{"compound": "Zn-In-Ga compound ZnIn5Ga4", "space_group": "C2/m", "method": "PET-OMat-S (machine-learned potential)", "remark": "doubtful: it relaxed to a cell whose proportions differ from the given one's by over 8%; without LO-TO splitting", "highest-frequency Γ mode without LO–TO splitting [1/cm]": 159}
{"compound": "Fe2CoNi2", "space_group": "R-3m", "method": "DFT-PBEsol", "remark": "without LO-TO splitting", "highest-frequency Γ mode without LO–TO splitting [1/cm]": 308}
{"compound": "YNiF5 (yttrium nickel fluoride)", "space_group": "C2/c", "method": "PET-OMat-S (machine-learned potential)", "remark": "not the ground state; without LO-TO splitting", "highest-frequency Γ mode without LO–TO splitting [1/cm]": 543}
{"compound": "Ba6PtAs2 (barium platinum arsenide)", "space_group": "C2/m", "method": "DFT-PBEsol", "remark": "without LO-TO splitting", "highest-frequency Γ mode without LO–TO splitting [1/cm]": 147}
{"compound": "Mg-La-Pt-Pd compound Mg3La3Pt2Pd", "space_group": "P-62m", "method": "PET-MAD-S 1.6 (machine-learned potential)", "remark": "without LO-TO splitting", "highest-frequency Γ mode without LO–TO splitting [1/cm]": 253}
{"compound": "Mg-Pd-Au-Zn compound MgPdAuZn", "space_group": "F-43m", "method": "PET-OMat-S (machine-learned potential)", "remark": "without LO-TO splitting", "highest-frequency Γ mode without LO–TO splitting [1/cm]": 255}
{"compound": "LaY2ScIn4", "space_group": "R-3m", "method": "DFT-PBEsol", "remark": "without LO-TO splitting", "highest-frequency Γ mode without LO–TO splitting [1/cm]": 158}
{"compound": "ZrSn2S2Se4", "space_group": "Cm", "method": "rVV10", "remark": "without LO-TO splitting", "highest-frequency Γ mode without LO–TO splitting [1/cm]": 290}
{"compound": "Cr-Ru-Ir-Ga compound CrRuIrGa", "space_group": "F-43m", "method": "DFT-PBEsol", "remark": "not the ground state; without LO-TO splitting", "highest-frequency Γ mode without LO–TO splitting [1/cm]": 237}
{"compound": "Ag2GeS3", "space_group": "P21/c", "method": "MACE-MPA-0 (machine-learned potential)", "remark": "without LO-TO splitting", "highest-frequency Γ mode without LO–TO splitting [1/cm]": 395}
{"compound": "ScCr2Te4 (scandium chromium telluride)", "space_group": "C2/m", "method": "DFT-PBEsol", "remark": "without LO-TO splitting", "highest-frequency Γ mode without LO–TO splitting [1/cm]": 245}
{"compound": "MgCdZnS3 (magnesium cadmium zinc sulfide)", "space_group": "P63mc", "method": "DFT-PBEsol", "remark": "without LO-TO splitting", "highest-frequency Γ mode without LO–TO splitting [1/cm]": 391}
{"compound": "Sr-Sn-Bi compound Sr2Sn2Bi", "space_group": "Cmmm", "method": "PET-OMAD-S (machine-learned potential)", "remark": "without LO-TO splitting", "highest-frequency Γ mode without LO–TO splitting [1/cm]": 174}
{"compound": "Zn2GaPN4", "space_group": "I-4", "method": "DFT-PBEsol", "remark": "without LO-TO splitting", "highest-frequency Γ mode without LO–TO splitting [1/cm]": 865}
{"compound": "Ga2Al3As4Sb", "space_group": "Imm2", "method": "DFT-PBEsol", "remark": "without LO-TO splitting", "highest-frequency Γ mode without LO–TO splitting [1/cm]": 371}
{"compound": "YFeGe2", "space_group": "R-3m", "method": "DFT-r2SCAN", "remark": "not the ground state; doubtful; without LO-TO splitting", "highest-frequency Γ mode without LO–TO splitting [1/cm]": 258}